DFT results

Task: estimate the r2SCAN meta-GGA result for the (11-20) facet of NbTaCN (space group P3m1) (t_film = 6.0 Å).
Answer: mean density of states in a window of roughly ±0.2 eV centred on E_F 0.574 states/eV per atom

Task: estimate the GGA-PBEsol result for Ti4TaN4 (space group I4/m).
Answer: mean density of states in a window of roughly ±0.2 eV centred on E_F 0.435 states/eV per atom, isotropic shear modulus μ (Hill approximation) 159.4 GPa, Young's modulus E in the Hill approximation 399.8 GPa, elastic tensor component C11 544.1 GPa, elastic tensor component C12 164.9 GPa and elastic tensor component C13 135.4 GPa